DFT results

Gd1 K1 S4 Sr2 (I4/mmm) / DFT (r2SCAN) / largest local moment 6.97 μB / μ0M 0.00 T / energy of the lowest non-ferromagnetic order relative to the ferromagnetic state -3 meV per magnetic atom
Co2ScTaN4 (P-3m1) / r2SCAN+rVV10 / largest local moment 2.01 μB / μ0M 0.00 T / absolute spin polarisation at the Fermi level 0.0 % / energy of the lowest non-ferromagnetic order relative to the ferromagnetic state -82 meV per magnetic atom
Br4 Cu2 Mn1 (I-42m) / r2SCAN+U+rVV10 (remark: the magnetic order is undecided) / largest local moment 4.42 μB / μ0M 0.00 T / energy of the lowest non-ferromagnetic order relative to the ferromagnetic state 0.0 meV per magnetic atom
B1 Br1 Ni2 O6 (R3) / r2SCAN+U / largest local moment 1.71 μB / μ0M 0.00 T / energy of the lowest non-ferromagnetic order relative to the ferromagnetic state -16 meV per magnetic atom
VTc2O8 (C2/m) / r2SCAN+rVV10 / largest local moment 1.44 μB / μ0M 0.00 T / energy of the lowest non-ferromagnetic order relative to the ferromagnetic state -139 meV per magnetic atom
Mn2 P1 Po1 Rb1 (I4mm) / DFT (r2SCAN) / largest local moment 3.98 μB / μ0M 0.00 T / energy of the lowest non-ferromagnetic order relative to the ferromagnetic state -365 meV per magnetic atom
MnNi2CuH (P4/mmm) / DFT (r2SCAN) / largest local moment 3.92 μB / μ0M 1.20 T / absolute spin polarisation at the Fermi level 20 % / energy of the lowest non-ferromagnetic order relative to the ferromagnetic state 83.8 meV per magnetic atom
Gd2OS2 (P21/c) / DFT (r2SCAN) / largest local moment 6.86 μB / μ0M 0.00 T / energy of the lowest non-ferromagnetic order relative to the ferromagnetic state -3 meV per magnetic atom
Co1 Te2 Y6 (Amm2) / DFT (r2SCAN) / largest local moment 1.31 μB / μ0M 0.00 T / absolute spin polarisation at the Fermi level 0.0 % / energy of the lowest non-ferromagnetic order relative to the ferromagnetic state -17 meV per magnetic atom
La2Mn2Si2C (C2/m) / DFT (r2SCAN) / largest local moment 2.78 μB / μ0M 0.00 T / absolute spin polarisation at the Fermi level 0.0 % / energy of the lowest non-ferromagnetic order relative to the ferromagnetic state -217 meV per magnetic atom
Mn7 O12 V1 (C2/c) / r2SCAN+U (remark: the magnetic order is undecided) / largest local moment 3.48 μB / μ0M 1.65 T / energy of the lowest non-ferromagnetic order relative to the ferromagnetic state 0.5 meV per magnetic atom
Ba4 O12 Os2 Ti1 Zn1 (R-3m) / DFT (r2SCAN) / largest local moment 1.22 μB / μ0M 0.00 T / energy of the lowest non-ferromagnetic order relative to the ferromagnetic state -76 meV per magnetic atom
Gd3 Mg5 Tl4 (P2/m) / DFT (LDA) / largest local moment 7.04 μB / μ0M 0.00 T / absolute spin polarisation at the Fermi level 0.0 % / energy of the lowest non-ferromagnetic order relative to the ferromagnetic state -4 meV per magnetic atom
Ca3 Co4 Ga4 (I-43m) / DFT (r2SCAN) / largest local moment 1.37 μB / μ0M 0.00 T / absolute spin polarisation at the Fermi level 0.0 % / energy of the lowest non-ferromagnetic order relative to the ferromagnetic state -57 meV per magnetic atom
CoB2O3F2 (Cm) / r2SCAN+rVV10 / largest local moment 2.54 μB / μ0M 0.00 T / energy of the lowest non-ferromagnetic order relative to the ferromagnetic state -1 meV per magnetic atom
Li4 Mn1 O3 (Imm2) / DFT (r2SCAN) / largest local moment 3.64 μB / μ0M 0.00 T / energy of the lowest non-ferromagnetic order relative to the ferromagnetic state -122 meV per magnetic atom
NiHPO₄·3H₂O (P1) / r2SCAN+U+rVV10 / largest local moment 1.74 μB / μ0M 0.00 T / energy of the lowest non-ferromagnetic order relative to the ferromagnetic state -3 meV per magnetic atom
MoCoB (P-62m) / DFT (r2SCAN) / largest local moment 1.11 μB / μ0M 0.00 T / absolute spin polarisation at the Fermi level 0.0 % / energy of the lowest non-ferromagnetic order relative to the ferromagnetic state -25 meV per magnetic atom
CuMnBr4 (I-4) / hybrid DFT (HSE06) / largest local moment 4.44 μB / μ0M 0.23 T / energy of the lowest non-ferromagnetic order relative to the ferromagnetic state 10 meV per magnetic atom
Ba2 O9 V3 (P2₁) / r2SCAN+U / largest local moment 0.72 μB / μ0M 0.00 T / energy of the lowest non-ferromagnetic order relative to the ferromagnetic state -2 meV per magnetic atom
LiMgCr2O7 (P1) / r2SCAN+U (remark: the magnetic order is undecided) / largest local moment 0.79 μB / μ0M 0.09 T / energy of the lowest non-ferromagnetic order relative to the ferromagnetic state 0.2 meV per magnetic atom
RuOF (Pmn21) / DFT (r2SCAN) / largest local moment 0.30 μB / μ0M 0.00 T / energy of the lowest non-ferromagnetic order relative to the ferromagnetic state -26 meV per magnetic atom
Co2 O5 Rb2 (R32) / DFT (r2SCAN) / largest local moment 2.64 μB / μ0M 0.00 T / energy of the lowest non-ferromagnetic order relative to the ferromagnetic state -578.5 meV per magnetic atom
Eu1 I2 (Pnma) / DFT (r2SCAN) / largest local moment 6.95 μB / μ0M 0.64 T / energy of the lowest non-ferromagnetic order relative to the ferromagnetic state 1 meV per magnetic atom
F3 Mn1 (C2/m) / hybrid DFT (HSE06) / largest local moment 3.26 μB / μ0M 0.00 T / energy of the lowest non-ferromagnetic order relative to the ferromagnetic state -4 meV per magnetic atom; vs experiment: F3 Mn1 (monoclinic, C2/c): ordered moment 4 μB (for Mn, neutron diffraction)
Cl6 Mn1 Pd1 Tl2 (C2) / r2SCAN+U / largest local moment 4.39 μB / μ0M 0.00 T / energy of the lowest non-ferromagnetic order relative to the ferromagnetic state -93 meV per magnetic atom
Ca7 La1 Ru1 (Cmcm) / DFT (r2SCAN) / largest local moment 0.05 μB / μ0M 0.02 T / absolute spin polarisation at the Fermi level 3 %
H6 Ni1 Yb2 (I4/mmm) / DFT (r2SCAN) / largest local moment 0.74 μB / μ0M 0.00 T / absolute spin polarisation at the Fermi level 0.0 % / energy of the lowest non-ferromagnetic order relative to the ferromagnetic state -32.7 meV per magnetic atom
K4 O4 Ru1 (I4/m) / DFT (r2SCAN) / largest local moment 1.00 μB / μ0M 0.00 T / energy of the lowest non-ferromagnetic order relative to the ferromagnetic state -4 meV per magnetic atom
Cu3Cl4 (P21/c) / DFT (r2SCAN) / largest local moment 0.38 μB / μ0M 0.08 T / absolute spin polarisation at the Fermi level 100 % / energy of the lowest non-ferromagnetic order relative to the ferromagnetic state 10.8 meV per magnetic atom
Cu1 Ru2 Si1 Tb2 (C2/m) / DFT (r2SCAN) (remark: 4f moments left out; the magnetic order is undecided) / largest local moment 0.23 μB / μ0M 0.05 T / absolute spin polarisation at the Fermi level 10 % / energy of the lowest non-ferromagnetic order relative to the ferromagnetic state 0.0 meV per magnetic atom
Cr1 F6 Ra1 (R-3m) / r2SCAN+rVV10 (remark: the magnetic order is undecided) / largest local moment 1.60 μB / μ0M 0.20 T / energy of the lowest non-ferromagnetic order relative to the ferromagnetic state 1 meV per magnetic atom